compound	system	functional	result
free pair of neutral scandium and niobium atoms	lowest-lying state found, unrestricted orbitals	scalar-relativistic r²SCAN	⟨S²⟩(R = 2 Å) 2.10
free pair of neutral molybdenum and palladium atoms	lowest-lying state found, unrestricted orbitals	scalar-relativistic r²SCAN	⟨S²⟩(R = 0.3 Å) 0.00; ⟨S²⟩(R = 0.35 Å) 2.02; ⟨S²⟩(R = 0.4 Å) 0.00; ⟨S²⟩(R = 0.45 Å) 2.28; ⟨S²⟩(R = 0.5 Å) 12; ⟨S²⟩(R = 0.6 Å) 6.27
free pair of neutral potassium and hafnium atoms	lowest-lying state found, unrestricted orbitals	scalar-relativistic r²SCAN	⟨S²⟩(R = 1.3 Å) 3.76; ⟨S²⟩(R = 1.4 Å) 3.77; ⟨S²⟩(R = 1.5 Å) 3.77; ⟨S²⟩(R = 1.6 Å) 3.78; ⟨S²⟩(R = 1.8 Å) 3.78; ⟨S²⟩(R = 2 Å) 3.78
free pair of neutral xenon and osmium atoms	lowest-lying state found, unrestricted orbitals	scalar-relativistic r²SCAN	⟨S²⟩(R = 1.5 Å) 2.01; ⟨S²⟩(R = 1.6 Å) 2.01; ⟨S²⟩(R = 1.8 Å) 2.01; ⟨S²⟩(R = 2 Å) 2.01; ⟨S²⟩(R = 2.2 Å) 1.00; ⟨S²⟩(R = 2.4 Å) 6.01
an isolated pair of neutral Si and Sn atoms	lowest electronic state found, spin-unrestricted	scalar-relativistic r²SCAN	⟨S²⟩(R = 0.25 Å) 0.00; ⟨S²⟩(R = 0.3 Å) 2.01; ⟨S²⟩(R = 0.35 Å) 2.01; ⟨S²⟩(R = 0.4 Å) 2.01; ⟨S²⟩(R = 0.5 Å) 2.00; ⟨S²⟩(R = 0.6 Å) 2.00
free pair of neutral calcium and manganese atoms	lowest-lying state found, unrestricted orbitals	scalar-relativistic r²SCAN	⟨S²⟩(R = 0.2 Å) 0.75; ⟨S²⟩(R = 0.25 Å) 0.75; ⟨S²⟩(R = 0.3 Å) 0.77; ⟨S²⟩(R = 0.35 Å) 0.77; ⟨S²⟩(R = 0.4 Å) 0.77; ⟨S²⟩(R = 0.45 Å) 0.76
neutral N atom interacting with a second neutral N atom in vacuum	lowest-lying state found, unrestricted orbitals	scalar-relativistic r²SCAN	⟨S²⟩(R = 0.05 Å) 2.02; ⟨S²⟩(R = 0.07 Å) 0.00; ⟨S²⟩(R = 0.1 Å) 0.00; ⟨S²⟩(R = 0.125 Å) 0.00; ⟨S²⟩(R = 0.15 Å) 0.00; ⟨S²⟩(R = 0.2 Å) 0.00
free pair of neutral beryllium and oxygen atoms	lowest-lying state found, unrestricted orbitals	scalar-relativistic r²SCAN	⟨S²⟩(R = 0.05 Å) 0.00; ⟨S²⟩(R = 0.07 Å) 0.29; ⟨S²⟩(R = 0.1 Å) 0.61; ⟨S²⟩(R = 0.125 Å) 0.78; ⟨S²⟩(R = 0.15 Å) 0.75; ⟨S²⟩(R = 0.2 Å) 0.00
free pair of neutral calcium and lutetium atoms	lowest-lying state found, unrestricted orbitals	scalar-relativistic r²SCAN	⟨S²⟩(R = 2.2 Å) 3.85; ⟨S²⟩(R = 2.4 Å) 3.87; ⟨S²⟩(R = 2.6 Å) 3.84; ⟨S²⟩(R = 2.8 Å) 1.88
free pair of neutral potassium and molybdenum atoms	lowest-lying state found, unrestricted orbitals	scalar-relativistic r²SCAN	⟨S²⟩(R = 0.25 Å) 3.80; ⟨S²⟩(R = 0.3 Å) 8.75; ⟨S²⟩(R = 0.35 Å) 3.77; ⟨S²⟩(R = 0.4 Å) 3.76; ⟨S²⟩(R = 0.45 Å) 3.75; ⟨S²⟩(R = 0.5 Å) 0.77
free pair of neutral molybdenum and thallium atoms	lowest-lying state found, unrestricted orbitals	scalar-relativistic r²SCAN	⟨S²⟩(R = 2.6 Å) 8.87
an isolated pair of neutral Ne and Hf atoms	lowest electronic state found, spin-unrestricted	scalar-relativistic r²SCAN	⟨S²⟩(R = 3.25 Å) 2.02